Simulation summary

monoclinic HfO2, carbon–calcium complex (C_O–Ca_Hf), lowest-energy structure taken separately for each charge / DD-r²SCAN (remark: the supercell may bias an open shell's anisotropy; not checked against measurements) / dE_f/dε for biaxial strain in the (001) plane, tension positive, q = 0: -191 meV/% / dE_f/dε (uniaxial stress ∥ [100], tensile ε > 0, q = 0): -143 meV/%
α-quartz GeO2 (space group P3121), N on O's site next to Y on Ge's site, in its lowest form at each charge / DFT (r2SCAN) (remark: the supercell may bias an open shell's anisotropy; not checked against measurements) / dE_f/dε for biaxial strain in the (001) plane, tension positive, q = 0: -91 meV/% / minimum ∂E_form/∂ε over orientations, uniaxial tension along [100] with lateral relaxation, charge state 0: -67 meV/% / strain sensitivity of the defect formation energy under [100] uniaxial tensile stress, signed maximum over orientations (q = 0): 33 meV/%
HfSiO4 (space group I4_1/amd, #141), titanium–hydrogen complex (Ti_Hf–H_i), lowest-energy structure taken separately for each charge / DD-r²SCAN (remark: the pair may not be bound; the supercell may bias an open shell's anisotropy; not checked against measurements) / dΔE_f/dε for (001) in-plane biaxial strain (positive in tension), q = -2, ε_F = 0 at the VBM: 43 meV/% / strain derivative of the defect formation energy for uniaxial stress along [100] (tensile strain positive), charge state -2, E_F at the VBM, minimum over defect orientations: -6 meV/% / formation energy change per unit tensile strain under [100] uniaxial stress, highest value over orientations, q = -2, E_F at the valence band maximum: 47 meV/%
α-quartz SiO2, gallium–nitrogen complex (Ga_Si–N_O), lowest-energy structure taken separately for each charge / DFT (r2SCAN) (remark: the supercell may bias an open shell's anisotropy; depends on the cell's size; not checked against measurements) / dΔE_f/dε for (001) in-plane biaxial strain (positive in tension), q = +1, ε_F = 0 at the VBM: -64 meV/% / strain derivative of the defect formation energy for uniaxial stress along [100] (tensile strain positive), charge state +1, E_F at the VBM, minimum over defect orientations: -93 meV/% / formation energy change per unit tensile strain under [100] uniaxial stress, highest value over orientations, q = +1, E_F at the valence band maximum: 63 meV/%